Calculated properties

* Si(100)-(2×1) with two Cl atoms per dimer, one at each end, O atom (in O2S; bonded to S, and to Si of the surface) of reacted SO2 (inserted into a surface Si-Si bond), coverage 0.85 per nm²: r²SCAN ΔSCF on r²SCAN+rVV10 geometries (remark: its lab check passed, but had no case like this; other products may be lower) EB(O 1s) (adsorbate-free surface E_vac = 0, calibrated to one experimental line) 537.47 eV
* wet chemical oxidation of the Ge-Si bond in SiGe (cluster model Ge(SiH3)(OH)2-SiH3) by aqueous H2SO5, 3 further explicit waters, etchant at 1 mol/L, its parts already together, multistep oxidation: LC-ωPBE-D3(BJ)/SMD//B3LYP-D4 (remark: this method missed its lab check; the change with temperature is unreliable; a lower path may exist; ωB97M-V's barriers for Ge and SiGe are far above those from measured etch rates) base-10 logarithm of the per-bond Eyring rate in s⁻¹ at 80 °C and a pre-associated etchant concentration of 1 mol L⁻¹ -5.2, base-10 logarithm of the per-bond Eyring rate in s⁻¹ at 130 °C and a pre-associated etchant concentration of 1 mol L⁻¹ -4.1
* nitrogen vacancy near the Al2O3/GaN(0001) interface, 0.9 Å into the GaN from interface 2, the N face, (000-1), of GaN against Al2O3, total charge +2, reaction: H in the N vacancy → the vacancy + H on a nearby anion: r2SCAN meta-GGA (remark: one path at one site in one model; the products have a lower arrangement; not checked against measurements) activation energy of the reverse reaction 0.31 eV, reaction energy 1.70 eV
* pristine Mo(110) against hydroxylated m-ZrO2(-111) carrying 4.5 μ-OH per nm², initial uptake of MoCl5 after the inhibitor 3-hexyne (100 Pa; a layer with a one-molecule gap in each cell wherever it stays), precursor at 10 Pa: transition-state theory on optB88-vdW//r²SCAN+rVV10 (no better than guessing on published processes) (remark: r2SCAN+rVV10 missed its lab check on sticking probabilities; first steps on ideal surfaces, not a film's selectivity; this approach missed its lab check on selectivity; uptake on Mo(110) may be too high; uptake on ZrO2 is rough) log10 of the uptake rate ratio of Mo(110) to ZrO2 at 250 °C 0.0, log10 of the uptake rate ratio of Mo(110) to ZrO2 at 400 °C 0.0, log10 of the uptake rate ratio of Mo(110) to ZrO2 at 550 °C 0.0